Calculated properties

- HgCd2S3 [Cc]: DD-RSH-CAM with spin-orbit coupling calculated DD-RSH-CAM direct–fundamental gap difference E_g,dir − E_g 0.00 eV
- Ba2Cu(PO4)2 [C2/m]: r2SCAN+U net magnetic moment μ 0.00 μB per atom
- La3AlTe6 [Cmc2_1]: r2SCAN formation energy from the elements -1.54 eV atom⁻¹
- La2Fe2S5 [Cmc21]: r2SCAN formation energy from the elements -1.62 eV atom⁻¹
- CuAu2PO4 [P1]: HSE06 formation energy from the elements -0.97 eV atom⁻¹
- ordered BeSe0.75S0.25 [P-4m2]: r2SCAN+rVV10 V/N 16.4 Å³ per atom
- TiV2O4 [Cmmm]: r2SCAN+rVV10 D_calc 4.82 g/cm3, energy relative to competing phases 62 meV/atom, atomisation energy per atom 6.51 eV atom⁻¹
- TiW8 [I4/mmm]: r2SCAN width of the photon-energy interval showing hyperbolic behaviour 0.00 eV, metric chroma (C*) 3, perceptual lightness L* 79, red–green coordinate a* 2, b* 2, smallest principal plasma frequency ħω_p 5.82 eV
- RbBi2 [Fd-3m]: r2SCAN+rVV10 D_calc 7.67 g/cm3, energy relative to competing phases -54 meV/atom, atomisation energy per atom 2.35 eV atom⁻¹, density of states at the Fermi level 0.40 per eV per atom
- Mg4TeSe2S [P-4m2]: r2SCAN+rVV10 modulus of rigidity 16 GPa, Young's modulus E 44 GPa
- Ba5Ce4ZrO15 [C2/m]: HSE06 V/N 16.5 Å³ per atom
- SiAs4S7 [P-3m1]: r2SCAN with the gap of HSE06, with independent particles k (film, λ = 193 nm) 2.06, Re(ñ) of the film at 193 nm 1.01
- HoRhGe [Pnma]: r2SCAN V/N 18.4 Å³ per atom
- MgSnN2 (magnesium tin nitride) [Pna2_1]: AMSET without the carriers' screening of phonons (r2SCAN's bands fitted to HSE06's, with spin-orbit coupling) μ_e (AMSET, 300 K) 788 cm² V⁻¹ s⁻¹, (S²σ)_max (n-type, T = 300 K, AMSET) 4.0 μW/(cm K²), Seebeck coefficient calculated with AMSET at 300 K and an electron concentration of 10¹⁹ cm⁻³ -99 μV/K, peak n-type ZT at 300 K with an assumed lattice thermal conductivity 0.12, AMSET electron mobility along the second-best axis at 300 K 788 cm² V⁻¹ s⁻¹, electron POP scattering rate at 300 K (undoped crystal) 6.8 per ps
- scheelite-type lanthanum arsenate: DD-RSH-CAM with spin-orbit coupling calculated bandgap energy 8.05 eV
- delafossite copper gallium oxide: r2SCAN+U κ_L along a at 300 K (BTE, r2SCAN+U) 23.45 W m⁻¹ K⁻¹, lattice contribution to the thermal conductivity along b at 300 K (Peierls–Boltzmann equation, r2SCAN with a Hubbard U correction) 23.45 W m⁻¹ K⁻¹, κ_ph ∥ c (300 K, BTE, r2SCAN with Hubbard U) 39.97 W m⁻¹ K⁻¹, lattice thermal conductivity along the most conductive direction at 300 K (BTE, r2SCAN+U) 39.97 W m⁻¹ K⁻¹, MFP above which phonons contribute half of κ_L at 300 K from the Boltzmann transport equation with r²SCAN+U 117.5 nm, orientation-averaged κ_ph at 300 K with all elements monoisotopic (Boltzmann transport, r2SCAN with a Hubbard U correction) 29.45 W m⁻¹ K⁻¹
- Nb5B6 [Cmmm]: isotropic Eliashberg theory in r2SCAN superconducting transition temperature from isotropic Eliashberg theory 0.1 K
- orthorhombic dicalcium silicide(102) surface [Pnma]: r2SCAN+rVV10 surface energy γ 0.94 J/m²
- Sc2NiSi [P2_1/m]: r2SCAN+rVV10 ratio of the two largest principal plasma energies (smaller/larger) 0.51, solar absorptivity of a planar surface 44 %, visible light transmittance of a film 10 nm thick 27 %, plasmonic FOM (−Re ε/Im ε) at 633 nm 0.10, optical reflectivity at a wavelength of 633 nm 54 %, reflectance contrast between polarisations at 633 nm 4 points
- Ba2SiTe4 [P21/m]: r2SCAN net magnetic moment μ 0.00 μB per atom
- Cu2Al2SeS3 [C2]: r2SCAN r2SCAN Boltzmann-transport lattice thermal conductivity κ_l along the best-conducting direction at 300 K 6.30 W m⁻¹ K⁻¹
- CaGe3Se4 [Pm]: HSEsol calculated bandgap energy 0.82 eV
- WZnAl2 [I4/mmm]: r2SCAN formation energy from the elements -0.15 eV atom⁻¹
- Bi3MgO6(10-11) surface [R-3]: r2SCAN (remark: perhaps lowered by a distortion) surface energy γ 0.32 J/m²